Q: What does DFT-PBEsol give for HfN8Si5 [Pm, monoclinic] (+2.4% (001) biaxial strain) (remark: doubtful)?
A: The conduction-band effective mass is 0.68 m_e.